First-principles data

| crystal | symmetry | method | remark | shortest interatomic distance involving Pb [angstrom] |
|---|---|---|---|---|
| PbZrO3 (lead zirconate) | Amm2, orthorhombic | DFT-r2SCAN | doubtful | 2.355 |
| Pb2SSe | C2/m | DFT-r2SCAN | - | 2.999 |
| Pb2SnTiO6 | Pm, monoclinic | DFT-PBE | - | 2.486 |
| Pb2ZrSnO6 | Cm, monoclinic | DFT-r2SCAN | - | 2.409 |